* amorphous InGaO_x (In/Ga = 1/5), Ga atom (bonded to 4 O; 3.00 Å from the defect) at interstitial H (charge -1; as H on metal; nearest metals Ga at 1.6 Å, Ga at 2.3 Å, Ga at 2.4 Å, Ga at 2.8 Å and Ga at 3.0 Å): r2SCAN meta-GGA (remark: not checked against measurements; a learned potential made the glass; usually not the lowest form at this charge; without the cell's charged background, about 0.2 eV higher per unit of positive charge; with the core hole its sign may differ) initial-state Ga 1s binding-energy shift (relative to its element's mean in the defect-free film) -0.48 eV, initial-state Ga 1s binding-energy shift (relative to the same atom without the defect) -0.04 eV